Computed values

| Compound | Space group | Case | Method | Result |
|---|---|---|---|---|
| iron palladium (FePd) | R$\bar{3}$m, No. 166 | (10$\bar{1}$0) surface, 5.4 Å film | SevenNet-0 (machine-learned potential) | surface energy 1.93 J m⁻² |
| (010) ordered Mg$_{0.5}$Hg$_{0.25}$Zn$_{0.25}$O surface | Amm2, No. 38 | 15.9 Å film | r2SCAN+rVV10 | conduction band minimum below the vacuum level 5.11 eV |